At the r²SCAN level, Y3P2 in R-3m shows a volume per atom of 26.4 Å³ per atom.
At the HSE06 level, Cs2CeCl6 in Fm-3m shows a computed E$_g$ (direct) of 3.527 eV.
According to MACE-MPA-0+D3(BJ) (machine-learned potential), ZrBi$_2$BaO$_6$ in #146 has a bulk modulus B of 97 GPa.
According to HSE06, PtNiNb$_5$Ti in #25 (+1.5% biaxial strain in the (100) plane) has a computed energy band gap of 0.00 eV.